homogeneous gas-phase protolytic reaction between B(CH$_{3}$)$_{3}$ and HBr producing BBr(CH$_{3}$)$_{2}$ and CH$_{4}$
functional: ωB97X-D3(BJ)
d(B-C) for the reacting bond of reactant 1: 1.58 Å
Mayer bond order of the reacting B-C bond in the first reactant: 1.19
B partial charge in the first reactant (Hirshfeld scheme): 0.20 e
H–Br bond length (reacting bond, second reactant): 1.42 Å
Mayer bond order (MBO) of the reactive H–Br bond in the second reactant: 0.99